Computed values

Within r2SCAN+rVV10, the reaction N-H* + Cu(acac)2 → N-Cu(acac)* + Hacac (first ligand exchange) on β-phase Si3N4(0001) with surface group densities of 6.0 nm⁻² (NH2) and 6.0 nm⁻² (NH) (cell cross-section 1.50 nm² parallel to the surface) (remark: the saddle covers only a later part of the step) is found to have a net Bader charge of the reacting Cu atom at the saddle point of 1.09 e.

Within r2SCAN+rVV10, the reaction O2 → O* + O* (dissociative adsorption) on bare Cu(111) facet (cell cross-section 0.88 nm² parallel to the surface) is found to have a net Bader charge of the reacting Cu atom at the saddle point of 0.32 e.